First-principles data

Q: What does DFT (r2SCAN) give for Ag on Sn's site in rutile SnO2 (P42/mnm) (charge +1) (remark: such values missed their lab check, which had only other elements)?
A: The initial-state Sn 3d binding-energy shift from the perfect crystal (mean over 2 atoms 3.2 Å from the defect's centre) is 0.35 eV and the initial-state Sn 3d binding-energy shift from the perfect crystal (mean over 3 atoms 3.7 Å from the defect's centre) is 0.32 eV.

Task: estimate the DFT (r2SCAN) result for the V_Sn–Hᵢ complex in alpha-tin monoxide (No. 129) (charge state -1) (remark: such values missed their lab check, which had only other elements).
Answer: initial-state Sn 3d binding-energy shift from the perfect crystal (mean over 2 atoms 3.1 Å from the defect's centre) -0.22 eV, initial-state Sn 3d binding-energy shift from the perfect crystal (one atom 3.4 Å from the defect's centre) -0.09 eV, initial-state Sn 3d binding-energy shift from the perfect crystal (mean over 2 atoms 3.6 Å from the defect's centre) -0.42 eV, initial-state Sn 3d binding-energy shift from the perfect crystal (mean over 2 atoms 3.8 Å from the defect's centre) -0.12 eV, initial-state Sn 3d binding-energy shift from the perfect crystal (one atom 4.2 Å from the defect's centre, the lower in value of 2 sorts there) -0.39 eV and initial-state Sn 3d binding-energy shift from the perfect crystal (one atom 4.2 Å from the defect's centre, the higher in value of 2 sorts there) -0.11 eV